First-principles data

r²SCAN+rVV10 gives MnAsS<sub>4</sub> (space group No. 12) (at 300 K) a median speed (heat carriers along the best direction) of 3.1 km/s and a median lifetime (heat carriers along the best direction) of 13 ps.
DFT-r2SCAN predicts that BaCa(SeO4)2 (space group R-3) (at 300 K) has a frequency below which heat is carried in 100 nm grains (50%) of 55 cm-1 and a frequency below which heat is carried in 100 nm grains (90%) of 181 cm-1.
DFT-r2SCAN predicts that two-layer pseudowollastonite (calcium metasilicate) has a highest phonon frequency of 1172 cm-1, a mean phonon frequency of 449 cm-1, a Debye temperature of the mean phonon frequency of 862 K, a widest phonon gap of 173 cm-1, a zero point energy of 83.6 meV/atom and an isochoric specific heat at 298 K of 0.738 J/(g K). Experiment gives CaSiO3 (wollastonite, P-1) a Debye temperature of 594 K (from elastic constants).
DFT-r2SCAN gives shimazakiite-4O (calcium pyroborate) a highest polar longitudinal frequency of 1481 cm-1.